{"formula": "amorphous Ga-Zn oxide (Ga:Zn = 5:1)", "case": "Ga atom (bonded to 5 O; 3.70 Å from the defect) at interstitial H (charge -1; as H on metal; nearest metals Ga at 1.5 Å, Zn at 2.0 Å, Ga at 3.0 Å, Ga at 3.3 Å and Ga at 3.3 Å)", "xc": "HSE06 on r2SCAN geometries", "remark": "such values missed their lab check; a learned potential made the glass; usually not the lowest form at this charge; includes a lasting rearrangement of the glass; the sign means little, as η is near 1", "quadrupole coupling C_Q of ⁷¹Ga [MHz]": -8.8}
{"formula": "a-In-Ga-O (cation ratio In:Ga = 1:5)", "case": "Ga atom (bonded to 4 O; 3.92 Å from the defect) at an O vacancy (charge +2; the missing O was bonded to 3 Ga; nearest metals Ga at 1.8 Å, Ga at 2.0 Å, Ga at 2.3 Å, Ga at 2.5 Å and Ga at 3.2 Å)", "xc": "r2SCAN", "remark": "such values missed their lab check; a learned potential made the glass; includes a lasting rearrangement of the glass", "quadrupole coupling C_Q of ⁷¹Ga [MHz]": -18.8, "field-gradient asymmetry η": 0.65}
{"formula": "amorphous Ga2O3", "case": "Ga atom (bonded to 5 O at 1.87 to 2.09 Å) (the higher in coupling of 2 such), non-defective cell, melt-quench realization 6", "xc": "HSE06 on r2SCAN geometries", "remark": "such values missed their lab check; a learned potential made the glass", "quadrupole coupling C_Q of ⁷¹Ga [MHz]": 23.0}
{"formula": "In-Ga-Zn oxide (amorphous, 1:4:1 metal atomic ratio)", "case": "Ga atom (bonded to 4 O; 3.98 Å from the defect) at an O vacancy holding one H (charge +1; as H on metal; the missing O was bonded to 1 In and 2 Ga; nearest metals Ga at 1.8 Å, Ga at 1.9 Å, In at 2.4 Å, Ga at 3.2 Å and Ga at 3.5 Å)", "xc": "LAK on r2SCAN geometries", "remark": "such values missed their lab check; a learned potential made the glass", "quadrupole coupling C_Q of ⁷¹Ga [MHz]": -20.4}
{"formula": "a-Ga-Zn-O (cation ratio Ga:Zn = 2:1)", "case": "Ga atom (bonded to 4 O; 3.33 Å from the defect) at interstitial H (charge -1; as a hydroxyl; nearest metals Ga at 2.5 Å, Zn at 2.5 Å, Ga at 2.5 Å, Ga at 2.7 Å and Ga at 2.8 Å)", "xc": "LAK on r2SCAN geometries", "remark": "such values missed their lab check; a learned potential made the glass; metals trap two of the electrons", "quadrupole coupling C_Q of ⁷¹Ga [MHz]": -7.4}
{"formula": "amorphous Ga-Zn oxide (Ga:Zn = 1:1)", "case": "Ga atom (bonded to 4 O; 2.95 Å from the defect) at interstitial H (charge -1; as a hydroxyl; nearest metals Zn at 2.5 Å, Ga at 2.5 Å, Zn at 2.5 Å, Ga at 2.6 Å and Ga at 3.0 Å)", "xc": "r2SCAN", "remark": "such values missed their lab check; a learned potential made the glass; metals trap two of the electrons; includes a lasting rearrangement of the glass", "quadrupole coupling C_Q of ⁷¹Ga [MHz]": -16.6, "field-gradient asymmetry η": 0.45}
{"formula": "amorphous In-Ga-Zn oxide (In:Ga:Zn = 2:3:1)", "case": "Ga atom (bonded to 4 O; 3.24 Å from the defect) at an O vacancy (charge +2; the missing O was bonded to 1 In and 2 Ga; nearest metals Ga at 1.9 Å, Ga at 2.3 Å, In at 2.5 Å, In at 3.0 Å and Ga at 3.2 Å)", "xc": "LAK on r2SCAN geometries", "remark": "such values missed their lab check; a learned potential made the glass", "quadrupole coupling C_Q of ⁷¹Ga [MHz]": 23.8}
{"formula": "a-In-Ga-O (cation ratio In:Ga = 1:1)", "case": "Ga atom (neighbours O at 1.82, 1.84 and 1.89 Å; H at 1.58 Å; nearest metal Ga at 2.98 Å; 1.58 Å from the defect) at an O vacancy holding two H (charge +2; as one H on metal and a hydroxyl; the missing O was bonded to 2 In and 1 Ga; nearest metals Ga at 1.8 Å, In at 2.3 Å, In at 2.9 Å, In at 3.7 Å and Ga at 3.7 Å)", "xc": "LAK on r2SCAN geometries", "remark": "such values missed their lab check; a learned potential made the glass", "quadrupole coupling C_Q of ⁷¹Ga [MHz]": -17.7, "field-gradient asymmetry η": 0.79}
{"formula": "In-Ga-Zn oxide (amorphous, 1:1:2 metal atomic ratio)", "case": "Ga atom (bonded to 4 O; 3.24 Å from the defect) at an O vacancy holding one H (charge +1; as H on metal; the missing O was bonded to 1 Ga and 2 Zn; nearest metals Ga at 1.9 Å, Zn at 1.9 Å, Zn at 2.5 Å, Ga at 3.3 Å and Zn at 3.4 Å)", "xc": "r2SCAN", "remark": "such values missed their lab check; a learned potential made the glass", "quadrupole coupling C_Q of ⁷¹Ga [MHz]": -4.8, "field-gradient asymmetry η": 0.69}
{"formula": "In-Ga-Zn oxide (amorphous, 3:2:1 metal atomic ratio)", "case": "Ga atom (bonded to 5 O; 3.21 Å from the defect) at an O vacancy holding one H (charge -1; as H on metal; the missing O was bonded to 2 In and 2 Ga; nearest metals Ga at 1.6 Å, Ga at 1.7 Å, In at 2.5 Å, In at 2.9 Å and In at 3.5 Å)", "xc": "LAK on r2SCAN geometries", "remark": "such values missed their lab check; a learned potential made the glass; metals trap two of the electrons, and in HSE06 such forms are almost never as stable as charge +1; includes a lasting rearrangement of the glass", "quadrupole coupling C_Q of ⁷¹Ga [MHz]": 5.9}
{"formula": "amorphous In-Ga-Zn oxide (In:Ga:Zn = 1:2:1)", "case": "Ga atom (bonded to 4 O and 1 H; to 4 O without the defect; 1.77 Å from the defect) at interstitial H (charge -1; as H on metal; nearest metals Ga at 1.6 Å, Ga at 1.8 Å, Ga at 2.8 Å, In at 3.0 Å and Ga at 3.2 Å)", "xc": "r2SCAN", "remark": "such values missed their lab check; a learned potential made the glass; usually not the lowest form at this charge", "quadrupole coupling C_Q of ⁷¹Ga [MHz]": -17.6, "field-gradient asymmetry η": 0.40}
{"formula": "a-In-Ga-O (cation ratio In:Ga = 1:2)", "case": "Ga atom (bonded to 4 O; 3.33 Å from the defect) at an O vacancy holding two H (charge +2; as one H on metal and a hydroxyl; the missing O was bonded to 2 In and 1 Ga; nearest metals Ga at 1.9 Å, In at 2.3 Å, In at 2.4 Å, In at 3.4 Å and Ga at 3.5 Å)", "xc": "r2SCAN", "remark": "such values missed their lab check; a learned potential made the glass; includes a lasting rearrangement of the glass", "quadrupole coupling C_Q of ⁷¹Ga [MHz]": 3.1, "field-gradient asymmetry η": 0.77}